Computed values

1. Pt₈InGa₂ (C2/m): DFT-r2SCAN distance between the nearest platinum and gallium atoms 2.53 Å, distance between the nearest platinum and indium atoms 2.72 Å
2. Sc3Hf2Zn3 (Immm): DFT-r2SCAN distance between the nearest scandium and zinc atoms 2.79 Å, distance between the nearest hafnium and zinc atoms 2.84 Å
3. PuTa4O11 (P6322): r²SCAN+U distance between the nearest tantalum and oxygen atoms 1.97 Å, distance between the nearest plutonium and oxygen atoms 2.47 Å
4. Ba₂RhTiO₆ (Fm3̄m): DFT-r2SCAN distance between the nearest titanium and oxygen atoms 1.98 Å, distance between the nearest rhodium and oxygen atoms 2.02 Å, distance between the nearest barium and oxygen atoms 2.82 Å
5. Y2MnCoSi2 (P-4m2): DFT-r2SCAN distance between the nearest cobalt and silicon atoms 2.44 Å, distance between the nearest manganese and silicon atoms 2.44 Å, distance between the nearest yttrium and silicon atoms 2.95 Å
6. Ba₂ZnV₂O₈ (P2₁/c): DFT-r2SCAN distance between the nearest vanadium and oxygen atoms 1.67 Å, distance between the nearest zinc and oxygen atoms 1.94 Å, distance between the nearest barium and oxygen atoms 2.63 Å
7. Ga₃Pu(BO₃)₄ (C2): r²SCAN+U distance between the nearest boron and oxygen atoms 1.36 Å, distance between the nearest gallium and oxygen atoms 1.92 Å, distance between the nearest plutonium and oxygen atoms 2.38 Å
8. TlSrCdBr₅ (C2/c): r²SCAN+rVV10 distance between the nearest cadmium and bromine atoms 2.60 Å, distance between the nearest strontium and bromine atoms 2.93 Å, distance between the nearest thallium and bromine atoms 3.17 Å
9. La₂SiN₃ (Cmce): DFT-r2SCAN distance between the nearest silicon and nitrogen atoms 1.73 Å, distance between the nearest lanthanum and nitrogen atoms 2.56 Å
10. NiZn₂Al (P6₃/mmc): DFT-r2SCAN distance between the nearest nickel and aluminum atoms 2.35 Å, distance between the nearest nickel and zinc atoms 2.47 Å
11. calcium metaborate (CaB₂O₄) (Cc): DFT-r2SCAN distance between the nearest boron and oxygen atoms 1.33 Å, distance between the nearest calcium and oxygen atoms 2.41 Å
12. Y3Mg3Ir2Pd (P-62m): DFT-r2SCAN distance between the nearest magnesium and palladium atoms 2.70 Å, distance between the nearest magnesium and iridium atoms 2.82 Å, distance between the nearest yttrium and iridium atoms 2.98 Å